HSE06 run on 4H-SiC, Sc_Si-Si_C, 4H polytype, charge 0, spin 1/2, on the quasi-cubic site of C and the quasi-cubic site of Si, about C3v symmetry, nucleus: C with 4 Si at 1.96 to 1.99 Å and 1 Sc at 2.28 Å, 4.81 Å from the atom with the most spin finished: principal ¹³C hyperfine value (smallest in size) = -1.69 MHz, principal ¹³C hyperfine value (middle in size) = -1.69 MHz, principal ¹³C hyperfine value (largest in size) = 2.58 MHz, core-polarization part of the isotropic ¹³C hyperfine coupling = -0.98 MHz
HSE06 run on cubic diamond (C), Pd_C, charge 0, spin 1, about C3v symmetry, nucleus: C with 4 C at 1.51 to 1.56 Å and 1 Pd at 2.49 Å, 2.49 Å from the atom with the most spin, mean of 3 alike finished: principal ¹³C hyperfine value (smallest in size) = -6.25 MHz, principal ¹³C hyperfine value (middle in size) = -7.05 MHz, principal ¹³C hyperfine value (largest in size) = -7.80 MHz, core-polarization part of the isotropic ¹³C hyperfine coupling = 0.83 MHz